First-principles data

We ran PBE on a film, in (001) orientation, of lanthanum bismuthide (LaBi) (around 10 Å in thickness) and found that its lattice constant a is 4.707 Å, its average nearest-neighbor distance is 3.277 Å and its thickness t measured between outermost atomic centres is 6.755 Å.
When a substitutional arsenic impurity at the sulfur site (AsS) (4-fold site) in a sheet of BiSrS2F (x_As = 25%) is calculated with PBEsol, the lattice constant a is 3.967 Å, the thickness t measured between outermost atomic centres is 11.56 Å, the average of the 4 shortest interatomic distances from the doping site is 2.935 Å and the change in the in-plane area per atom is -1.300 %.
When Sn2CuZr [P4/nmm] is calculated with PBEsol, the lowest zone-centre optic mode frequency (negative when imaginary) is 55.36 cm-1.
When a (110) film of TiFeSb (about 8 Å thick, with Sc for the outermost Ti) is calculated with LDA, the magnetic moment per atom is 0.0 Bohr magnetons per atom.
When a sheet of CrCl3 is calculated with SCAN, the electron affinity is 4.4 eV.
When a substitutional nickel impurity at the manganese site (NiMn) in manganese selenide (MnSe) [R-3m] (1 in every 14 substituted) is calculated with PBE+U, the total magnetization of the cell is 3 Bohr magnetons and the maximum local spin moment is 4.534 Bohr magnetons.
When Zn3S2Se [Cm] is calculated with r²SCAN+D3(BJ)-ATM, the E_form is -1.0 eV/atom.
When the (10-10) facet of AlSc2N3 [P-3m1] (10.8 Å slab) is calculated with PBE, the average nearest-neighbor distance is 2.035 Å, the film thickness t from the outermost nuclear positions is 9.468 Å and the minimum interatomic distance is 1.891 Å.
When a (001) film of CuZr2 (about 11 Å thick, with Ti for the outermost Zr) is calculated with r2SCAN, the magnetic moment per atom is 0.6 Bohr magnetons per atom.
When the (010) facet of Ga2InN3 [Imm2] (20.0 Å slab) is calculated with PBE, the computed band-gap energy is 0.7 eV.
We ran PBE on ordered Cd0.5Hg0.5Se [Pmn21] and found that its atomic volume is 30 Å^3/atom.
When a neutral missing copper atom (VCu) (site 3 of 6) in ordered Cu2Sb0.75As0.25 [P4mm] (24-atom supercell, referenced to the pure elements) is calculated with PET-MAD-S 1.6 (machine-learned potential), the energy of formation is 0.1 eV.
We ran rev-vdW-DF2 on a nanosheet of GeBi2Se2Te2 [R3m] (1 layer thick) and found that its E_form is -0.2 eV/atom.
We ran PBE on the (110) surface of HfTa2Mo2C5 [C2/m] (8.9 Å film) and found that its electronic density of states near the Fermi level (within about 0.2 eV) is 0.422 states/eV per atom.
We ran PBE on the (110) facet of CoMnVSc [P4mm] (4.1 Å slab) (remark: doubtful) and found that its electronic density of states near the Fermi level (within about 0.2 eV) is 1.048 states/eV per atom.
We ran PBE on Al substituting for Ge in TiGeSi [Imm2] (20% Al) and found that its electronic density of states near the Fermi level (within about 0.4 eV) is 0.594 states/eV per atom.
We ran PW91 on the (001) facet of α-cristobalite germanium dioxide (5.5 Å slab) and found that its E_vac − E_VBM is 8.2 eV.
When neutral antisite hafnium on the tantalum sublattice (HfTa) in NbTa2HfC4 [C2/m] (32-atom supercell, referenced to the pure elements) is calculated with r²SCAN+SOC (remark: doubtful: it includes the strain energy of another functional's geometry), the energy of formation is -0.8 eV.
When a substitutional carbon impurity at the nitrogen site (CN) (next to 3 Al and 3 Y) in AlSc2Y2N5 [R3m] (x_C = 20%) is calculated with PBE (remark: doubtful: the moment doesn't fit the electron count, so bands are partly filled on this k-mesh), the total magnetization of the cell is 0.671 Bohr magnetons and the maximum local spin moment is 0.392 Bohr magnetons.
We ran LDA on the (100) facet of ordered ZrSi1.5Ge0.5 [C2] (9.0 Å slab) (remark: doubtful: it includes the strain energy of another functional's geometry) and found that its specific surface energy is 1.8 J/m2.
We ran r²SCAN+rVV10 on a film, in (100) orientation, of RuWO4 (t_film ≈ 10 Å, surface ∥ parent {110}_tet, Se replacing the outermost O) and found that its magnetic moment per atom is 0.1 Bohr magnetons per atom.
We ran PBEsol on Ga substituting for Ge (site 1 of 2) in GeSi4 [R3m] (25% Ga) and found that its lattice constant a is 3.865 Å, its lattice parameter c is 47.70 Å, its average of the 4 shortest interatomic distances from the doping site is 2.418 Å and its volumetric strain based on volume per atom is 0.210 %.
When a film, in (001) orientation, of Mo2WSi6 (t_film ≈ 10 Å, surface ∥ parent {100}_tet, Ti replacing the outermost Mo) is calculated with PBE, the electronic density of states near the Fermi level (within about 0.2 eV) is 0.581 states/eV per atom, the spin polarisation near the Fermi level is 6.46 % and the maximum local spin moment is 0.097 Bohr magnetons.
We ran SevenNet-0 (machine-learned potential) on the (110) facet of ordered Sc0.5In0.5N [P4/mmm] (6.8 Å slab) and found that its specific surface energy is 0.8 J/m2.
When the (100) facet of platinum digermanide (PtGe2) [Pnnm] (11.6 Å slab) is calculated with PBEsol, the work function Φ is 4.8 eV.
We ran r2SCAN on BiInAg2Li4 [R3m] and found that its electronic density of states near the Fermi level (within about 0.4 eV) is 0.244 states/eV per atom.
When the (11-20) facet of In2CS [R3m] (3.8 Å slab) is calculated with PBE, the E_vac − E_VBM is 5.2 eV.
We ran LDA on the (010) facet of Si4CGe3 [Cm] (3.7 Å slab) and found that its average nearest-neighbor distance is 2.062 Å, its film thickness t from the outermost nuclear positions is 3.130 Å and its minimum interatomic distance is 1.783 Å.
We ran PBE on the (110) facet of ordered In0.2Al0.8 [I4/mmm] (8.5 Å slab) (remark: doubtful) and found that its electronic density of states near the Fermi level (within about 0.2 eV) is 0.481 states/eV per atom.
When ordered Cd0.25Zn0.75O [P3m1] is calculated with PBE+D3 (remark: doubtful: it includes the strain energy of another functional's geometry), the E_form is -1.3 eV/atom.
We ran r²SCAN+D4+SOC on the (101) facet of Cu6Sr2P5 [I4/mmm] (8.1 Å slab) (remark: doubtful: it includes the strain energy of another functional's geometry) and found that its specific surface energy is 1.1 J/m2.
When neutral antisite sulfur on the molybdenum sublattice (SMo) (next to 5 S and 1 Se) in Mo2W2S5Se3 [Pm] (24-atom simulation cell) is calculated with PBE+D3(BJ), the mean outward NN displacement Δr around the defect is 0.025 Å and the maximum displacement of a host atom from its unrelaxed position is 0.090 Å.